With r2SCAN on HSE06 geometries, we obtain for a titanium-on-aluminum substitution in wurtzite AlN (charge -1, spin 1, about C3v symmetry, nucleus: Al with 4 N at 1.83 to 1.90 Å, 3.15 Å from the atom with the most spin, mean of 6 alike) (remark: the isotropic part lacks core polarization) an isotropic ²⁷Al hyperfine coupling a of 9.94 MHz and an axial ²⁷Al hyperfine coupling b (A∥ = a + 2b) of 0.65 MHz. With HSE06, we obtain for a gallium-on-aluminum substitution complexed with a calcium-on-aluminum substitution in α-Al2O3 (charge 0, spin 1/2, about C1 symmetry, nucleus: Al with 6 O at 1.85 to 1.97 Å, 1.87 Å from the atom with the most spin) (remark: the isotropic part lacks core polarization) an isotropic ²⁷Al hyperfine coupling a of -14.2 MHz and an axial ²⁷Al hyperfine coupling b (A∥ = a + 2b) of 0.82 MHz.